Calculated properties

According to r2SCAN+rVV10, Na3AgS2 (Ibam) has an electron density-of-states effective mass of 0.42 m₀, a minimum directional electron effective mass of 0.37 m₀, a heaviest principal electron mass of 0.48 m₀, an interband spacing to the next-higher band at the electron band edge of 0.67 eV, a DOS effective mass m$_d$* for holes of 2.71 m₀ and a hole effective mass in the lightest direction of 1.40 m₀. At the r2SCAN level, CaBe2P2 (P-3m1) shows an electron density-of-states effective mass of 2.70 m₀, a minimum directional electron effective mass of 0.31 m₀, a heaviest principal electron mass of 6.45 m₀, an interband spacing to the next-higher band at the electron band edge of 2.58 eV, a DOS effective mass m$_d$* for holes of 0.67 m₀ and a hole effective mass in the lightest direction of 0.29 m₀. According to r2SCAN, 2H-MoTe$_2$ (P6$_3$/mmc) has an electron density-of-states effective mass of 1.77 m₀, a minimum directional electron effective mass of 0.51 m₀, a heaviest principal electron mass of 0.55 m₀, an interband spacing to the next-higher band at the electron band edge of 0.75 eV, a DOS effective mass m$_d$* for holes of 1.71 m₀ and a hole effective mass in the lightest direction of 1.08 m₀. According to r2SCAN, SrCdZnP$_2$ (P2$_1$/m) has an electron density-of-states effective mass of 0.50 m₀, a minimum directional electron effective mass of 0.14 m₀, a heaviest principal electron mass of 2.69 m₀, an interband spacing to the next-higher band at the electron band edge of 0.54 eV, a DOS effective mass m$_d$* for holes of 0.51 m₀ and a hole effective mass in the lightest direction of 0.25 m₀. According to r2SCAN, Li$_2$GeTeO$_6$ (R3) has an electron density-of-states effective mass of 0.56 m₀, a minimum directional electron effective mass of 0.50 m₀, a heaviest principal electron mass of 0.76 m₀, an interband spacing to the next-higher band at the electron band edge of 3.20 eV, a DOS effective mass m$_d$* for holes of 17.63 m₀ and a hole effective mass in the lightest direction of 4.37 m₀. At the r2SCAN level, B-V$_2$O$_5$ shows an electron density-of-states effective mass of 3.60 m₀, a minimum directional electron effective mass of 0.64 m₀, a heaviest principal electron mass of 11.09 m₀, an interband spacing to the next-higher band at the electron band edge of 0.41 eV, a DOS effective mass m$_d$* for holes of 3.45 m₀ and a hole effective mass in the lightest direction of 1.72 m₀. According to r2SCAN, Ag$_3$CuS$_2$ (Pmmn) has an electron density-of-states effective mass of 0.708 m₀, a minimum directional electron effective mass of 0.376 m₀, a heaviest principal electron mass of 0.725 m₀, an interband spacing to the next-higher band at the electron band edge of 0.96 eV, a DOS effective mass m$_d$* for holes of 0.799 m₀ and a hole effective mass in the lightest direction of 0.265 m₀. At the r2SCAN+D4 level, LiI$_3$ (P4$_2$/m) shows an electron density-of-states effective mass of 4.40 m₀, a smallest splitting between the lowest and next conduction bands near the conduction band minimum of 0.03 eV, a minimum directional electron effective mass of 0.27 m₀, a heaviest principal electron mass of 8.85 m₀, an interband spacing to the next-higher band at the electron band edge of 0.67 eV and a DOS effective mass m$_d$* for holes of 1.59 m₀. At the r2SCAN+rVV10 level, Ge$_3$Te$_2$I$_2$ (R-3m) shows an electron density-of-states effective mass of 1.39 m₀, a minimum directional electron effective mass of 0.40 m₀, a heaviest principal electron mass of 6.85 m₀, an interband spacing to the next-higher band at the electron band edge of 0.00 eV, a DOS effective mass m$_d$* for holes of 0.23 m₀ and a hole effective mass in the lightest direction of 0.11 m₀. At the r2SCAN level, BaZnO$_2$ (P3$_1$21) shows an electron density-of-states effective mass of 0.40 m₀, a minimum directional electron effective mass of 0.38 m₀, a heaviest principal electron mass of 0.42 m₀, an interband spacing to the next-higher band at the electron band edge of 1.59 eV, a DOS effective mass m$_d$* for holes of 4.76 m₀ and a hole effective mass in the lightest direction of 3.84 m₀. According to r2SCAN+D4, NbTe4I (P-1) has an electron density-of-states effective mass of 2.61 m₀, a smallest splitting between the lowest and next conduction bands near the conduction band minimum of 0.72 eV, a minimum directional electron effective mass of 0.39 m₀, a heaviest principal electron mass of 3.32 m₀, an interband spacing to the next-higher band at the electron band edge of 0.97 eV and a DOS effective mass m$_d$* for holes of 2.26 m₀. According to r2SCAN+rVV10, Cs$_2$Sn$_2$O$_3$ (Pmmn) has an electron density-of-states effective mass of 0.63 m₀, a minimum directional electron effective mass of 0.35 m₀, a heaviest principal electron mass of 0.69 m₀, an interband spacing to the next-higher band at the electron band edge of 0.01 eV, a DOS effective mass m$_d$* for holes of 0.32 m₀ and a hole effective mass in the lightest direction of 0.32 m₀. According to r2SCAN, LiMgN (F-43m) has an electron density-of-states effective mass of 0.83 m₀, a minimum directional electron effective mass of 0.39 m₀, a heaviest principal electron mass of 0.39 m₀, an interband spacing to the next-higher band at the electron band edge of 5.00 eV, a DOS effective mass m$_d$* for holes of 6.98 m₀ and a hole effective mass in the lightest direction of 1.50 m₀. At the r2SCAN level, Sr$_6$Si$_2$NH (I4/m) shows an electron density-of-states effective mass of 0.53 m₀, a minimum directional electron effective mass of 0.21 m₀, a heaviest principal electron mass of 0.40 m₀, an interband spacing to the next-higher band at the electron band edge of 0.01 eV, a DOS effective mass m$_d$* for holes of 1.11 m₀ and a hole effective mass in the lightest direction of 0.28 m₀. At the r2SCAN level, NaBiF4 (I41/a) shows an electron density-of-states effective mass of 3.78 m₀, a minimum directional electron effective mass of 0.86 m₀, a heaviest principal electron mass of 4.65 m₀, an interband spacing to the next-higher band at the electron band edge of 1.22 eV, a DOS effective mass m$_d$* for holes of 10.62 m₀ and a hole effective mass in the lightest direction of 2.97 m₀. At the r2SCAN level, CaLu2H4O2 (Imm2) shows an electron density-of-states effective mass of 2.94 m₀, a minimum directional electron effective mass of 0.63 m₀, a heaviest principal electron mass of 4.51 m₀, an interband spacing to the next-higher band at the electron band edge of 2.16 eV, a DOS effective mass m$_d$* for holes of 0.74 m₀ and a hole effective mass in the lightest direction of 0.63 m₀. At the r2SCAN level, KFeSe$_2$ (C2/m) shows an electron density-of-states effective mass of 8.006 m₀, a minimum directional electron effective mass of 2.376 m₀, a heaviest principal electron mass of 19.137 m₀, an interband spacing to the next-higher band at the electron band edge of 0.04 eV, a DOS effective mass m$_d$* for holes of 2.505 m₀ and a hole effective mass in the lightest direction of 0.741 m₀. According to r2SCAN+rVV10, TlLaCd3Se5 (P3m1) has an electron density-of-states effective mass of 0.25 m₀, a minimum directional electron effective mass of 0.17 m₀, a heaviest principal electron mass of 2.26 m₀, an interband spacing to the next-higher band at the electron band edge of 0.57 eV, a DOS effective mass m$_d$* for holes of 2.26 m₀ and a hole effective mass in the lightest direction of 1.19 m₀. At the r2SCAN+rVV10 level, Ge$_2$HBr·2H$_2$O (Cm) shows an electron density-of-states effective mass of 0.35 m₀, a minimum directional electron effective mass of 0.06 m₀, an interband spacing to the next-higher band at the electron band edge of 2.26 eV, a DOS effective mass m$_d$* for holes of 1.78 m₀, a hole effective mass in the lightest direction of 0.35 m₀ and a separation ΔE between the top valence band and the next lower band at the hole band edge of 0.01 eV. According to r2SCAN+rVV10, KYSiS$_4$ (P2$_1$) has an electron density-of-states effective mass of 2.24 m₀, a minimum directional electron effective mass of 0.90 m₀, a heaviest principal electron mass of 5.97 m₀, an interband spacing to the next-higher band at the electron band edge of 0.55 eV, a DOS effective mass m$_d$* for holes of 3.92 m₀ and a hole effective mass in the lightest direction of 0.65 m₀. At the r2SCAN level, Si$_2$ON$_2$ (Cc) shows an electron density-of-states effective mass of 0.48 m₀, a minimum directional electron effective mass of 0.42 m₀, a heaviest principal electron mass of 0.56 m₀, an interband spacing to the next-higher band at the electron band edge of 1.03 eV, a DOS effective mass m$_d$* for holes of 3.54 m₀ and a hole effective mass in the lightest direction of 1.61 m₀. At the r2SCAN level, AgLuS$_2$ (I4$_1$md) shows an electron density-of-states effective mass of 0.29 m₀, a minimum directional electron effective mass of 0.24 m₀, a heaviest principal electron mass of 0.33 m₀, an interband spacing to the next-higher band at the electron band edge of 0.41 eV, a DOS effective mass m$_d$* for holes of 1.91 m₀ and a hole effective mass in the lightest direction of 0.43 m₀. According to r2SCAN, Sr3SnS4 (R3m) has an electron density-of-states effective mass of 0.86 m₀, a minimum directional electron effective mass of 0.41 m₀, a heaviest principal electron mass of 0.50 m₀, an interband spacing to the next-higher band at the electron band edge of 0.09 eV, a DOS effective mass m$_d$* for holes of 0.21 m₀ and a hole effective mass in the lightest direction of 0.20 m₀. According to r2SCAN+rVV10, Hg$_2$WO$_4$ (C2/c) has an electron density-of-states effective mass of 1.01 m₀, a minimum directional electron effective mass of 0.28 m₀, a heaviest principal electron mass of 1.22 m₀, an interband spacing to the next-higher band at the electron band edge of 0.58 eV, a DOS effective mass m$_d$* for holes of 1.15 m₀ and a hole effective mass in the lightest direction of 0.55 m₀.